{"compound": "bare Cu(111) surface", "system": "reaction C5H9O2* → C4H9* + CO2 at a full inhibitor layer of pivalic acid (bound by tBuCOOH → C5H9O2* + ½ H2; 3.4 per nm²), 1.48 nm² surface unit cell", "method": "r2SCAN+rVV10", "lower bound on the imaginary frequency of the transition state [cm-1]": 50}